DFT results

When ScGeBiTe$_{4}$ [R3m, rhombohedral] is calculated with rev-vdW-DF2, the enthalpy of formation is -0.5 eV/atom.
We ran DFT-LDA on Pd substituting for Au in Y3Au2Al3 [P31m] (1 in 6) (remark: doubtful: it includes the strain energy of another functional's geometry) and found that its energy of substitution is -0.1 eV.
We ran DFT (PBEsol) on NiPt$_{4}$ [I4/m, tetragonal] and found that its magnetic moment is 0.2 μB per atom.
We ran r2SCAN meta-GGA on SrBiVO5 [P-1] and found that its hole effective mass (harmonic mean over directions) is 2.163 mₑ.
When a (110) surface slab of In$_{3}$Zr$_{5}$ (about 8 Å thick ({101} on the underlying tetragonal axes), with Ga for the outermost In) is calculated with r2SCAN meta-GGA, the electronic density of states near the Fermi level (within about 0.2 eV) is 1.259 states/eV per atom.
We ran r²SCAN+D3(BJ) on In2Al5GaSe4S4 [Cm] and found that its volume per atom is 24 Å3/atom.
We ran DFT (PBEsol) on nitrogen on the oxygen site (N$_\text{O}$) (site 2 of 3) in NaGeSbO$_{5}$ [C2/c, monoclinic] (1 in 20) and found that its net magnetic moment of the simulation cell (spin only) is 1 μB and its largest local spin magnetic moment μ$_{spin}$ is 0.639 μB.
We ran r²SCAN+D3(BJ)-ATM+SOC on the (100) face of TaAgSrS$_{4}$ [P2$_{1}$/m, monoclinic] (11.8 Å film) and found that its ionization potential (IP) is 6.0 eV.
We ran DFT (PBEsol) on indium on the cadmium site (In$_\text{Cd}$) in CdNi$_{4}$Dy [F-43m, cubic] (1 in 4) (remark: not the ground state) and found that its energy of substitution is -0.5 eV.
When a neutral H interstitial in BaPbZr2O6 [Cm] (30-atom cell, from the pure elements) is calculated with r2SCAN meta-GGA, the energy of formation is 1.7 eV.
We ran optPBE-vdW on carbon on the sulfur site (C$_\text{S}$) in Y$_{8}$BTe$_{4}$S$_{3}$ [R-3m, rhombohedral] (1 in 6) and found that its electronic density of states near the Fermi level (within about 0.4 eV) is 0.348 states/eV per atom.
When silicon on the indium site (Si$_\text{In}$) in fluorite-type In$_{2}$Pt (1 in 16) is calculated with BLYP, the electronic density of states near the Fermi level (within about 0.4 eV) is 0.420 states/eV per atom.
When Na$_{2}$LiBa$_{3}$SbBi$_{2}$ [Amm2, orthorhombic] is calculated with WC, the enthalpy of formation is -0.9 eV/atom.
When the (001) face of FeTlBr$_{4}$ [Pnna, orthorhombic] (15.2 Å film) is calculated with r2SCAN meta-GGA (remark: not the ground state), the magnetic moment is 0.8 μB per atom.
When neutral hydrogen at an interstitial site (H$_\text{i}$) in Ge$_{7}$Si$_{4}$C [Cm, monoclinic] (36-atom cell, from the pure elements) is calculated with r²SCAN+SOC (remark: doubtful: it includes the strain energy of another functional's geometry), the energy of formation is -0.6 eV.
When the (11-20) face of CoRuTa$_{2}$Si$_{2}$ [R-3m, rhombohedral] (5.9 Å film) is calculated with BEEF-vdW (remark: doubtful: it includes the strain energy of another functional's geometry), the surface energy per unit area is 2.0 J/m².
When Ca substituting for Lu in LuO2 [C2/m] (1 in 8) is calculated with r2SCAN meta-GGA, the energy of substitution is 3.7 eV.
We ran evGW0@r²SCAN on AuAgS [P2$_{1}$/m, monoclinic] and found that its calculated max. energy gap near E$_{F}$ is 0.748 eV and its calculated E$_{gap}$ (HOMO-LUMO) is 0.748 eV.
We ran HSE06 hybrid DFT on the (110) face of CdZr [P4/nmm, tetragonal] (8.7 Å film) and found that its work function is 3.6 eV.
We ran SCAN on Cl substituting for Se (next to 1 Sn and 2 W) in a sheet of W2SnS4Se2 (16.7% Cl) (remark: doubtful) and found that its work function is 5.1 eV.
When the (010) face of GaZnAgTe$_{3}$ [Cm, monoclinic] (8.7 Å film) is calculated with DFT (PBEsol), the surface energy per unit area is 0.3 J/m².
When the (100) face of W$_{8}$Nb [I4/mmm, tetragonal] (19.0 Å film) is calculated with BEEF-vdW (remark: doubtful: it includes the strain energy of another functional's geometry), the surface energy per unit area is 4.2 J/m².
We ran DFT (PBEsol) on gold on the silver site (Au$_\text{Ag}$) (site 2 of 5) in Ag$_{10}$LaSr [Pmmm, orthorhombic] (1 in 20) and found that its energy of substitution is -0.4 eV.
We ran r2SCAN meta-GGA on a neutral Co-on-Al antisite (12-fold site) in HfCoAl5 [P4/mmm] (28-atom cell, from the pure elements) and found that its energy of formation is -0.3 eV.
When In$_{4}$As$_{3}$Sb [P1, triclinic] is calculated with r2SCAN meta-GGA, the unit cell dimension a is 6.227 Å, the cell length b is 7.607 Å and the length of lattice vector c is 11.65 Å.
We ran HSEsol+SOC on the (110) face of Cu$_{4}$BaP$_{2}$ [C2/m, monoclinic] (11.4 Å film) (remark: doubtful: it includes the strain energy of another functional's geometry) and found that its surface energy per unit area is 0.9 J/m².
When vanadium on the niobium site in 2H-niobium disulphide (1 in 8) is calculated with HSE06+D3(BJ), the spin polarization near the Fermi level is -42.68 % and the largest local spin magnetic moment μ$_{spin}$ is 1.673 μB.
When the (010) surface of Mg2Cd3S4Se [Imm2] (8.2 Å film) is calculated with r²SCAN+rVV10, the ionization potential (IP) is 6.1 eV.
When ZnSc$_{2}$Mg [Fm-3m, cubic] is calculated with PET-OMAD-S (machine-learned potential), the wavenumber of the lowest-lying optical phonon at the Brillouin zone centre (negative if imaginary) is 127.7 1/cm.
We ran DFT-LDA on Pt$_{3}$Ti$_{2}$ZrSi$_{3}$ [P3m1, trigonal] and found that its calculated max. energy gap near E$_{F}$ is 0.995 eV and its calculated E$_{gap}$ (HOMO-LUMO) is 0.995 eV.
We ran HSE06 hybrid DFT on the (100) surface of Hf2IrSi2 [Immm] (5.6 Å film) and found that its calculated E$_{gap}$ is 0.0 eV.
When a neutral magnesium vacancy defect (Vac$_\text{Mg}$) (next to 4 S) in Zn$_{2}$MgS$_{2}$Se [P3m1, trigonal] (48-atom cell, from the pure elements) is calculated with DFT (PBEsol), the energy of formation is 5.6 eV.